| Crystal | Space group | Case | Method | Remark | Conduction band minimum below the vacuum level [eV] | lab value |
|---|---|---|---|---|---|---|
| hexagonal diamond tin | - | (0001) face, 7.6 Å film, hydrogen-capped | PBEsol | - | 4.41 | - |
| delta-gallium selenide | - | nanosheet, 2 layers | HSE06 | - | 3.58 | GaSe (phase not stated): electron affinity = 3.35 eV |
| CdBe₄S₃Se₂ | R3m | (11-20) face, 5.4 Å film | r2SCAN | - | 3.49 | - |
| half-Heusler TiPtGe | F-43m | (110) face, 8.4 Å film | HSE06 | doubtful: the step to a band edge, which was taken from another method's bands, may not hold here | 4.19 | - |
| GeBiSbTe₄ | - | nanosheet | HSE06@PBE | doubtful | 4.05 | - |
| sodium orthovanadate | I-42m | (100) face, 12.5 Å film | PBEsol | - | 2.91 | - |
| monoclinic GaTe | C2/m | sheet, 1 layer | HSE06@PBE | - | 3.21 | - |
| ordered Ge₀.₇₅Sn₀.₂₅ | P2₁/m | (010) face, 4.1 Å film, hydrogen-capped | vdW-DF2 | - | 3.16 | - |
| diamond (carbon) | - | (111) face, 8.2 Å film, hydrogen-capped | LDA | - | 1.06 | - |
| KSbSe₂ | P2/c | (001) face, 18.8 Å film | PBEsol | - | 3.99 | - |
| r-BN | R3m | sheet, 5 layers | LDA | doubtful | 1.92 | BN (cubic, F-43m): electron affinity = -0.3 eV |
| ordered InAs₀.₇₅Sb₀.₂₅ | P3m1 | (11-20) face, 11.1 Å film | PBE+D3(BJ) | - | 4.03 | - |
| zinc-blende SiGe | F-43m | (110) surface, 7.9 Å film, hydrogen-capped | WC | - | 3.14 | - |
| ordered Ga₀.₅Al₀.₅P | R3m | (11-20) face, 5.8 Å film | PBEsol | - | 5.12 | - |
| Pb3S2Se | P-3m1 | (11-20) surface, 4.3 Å film | HSE06 | - | 2.91 | - |
| ordered Mg₀.₅Zn₀.₅O | R-3m | (10-10) face, 4.3 Å film | PBEsol+D3 | - | 2.78 | - |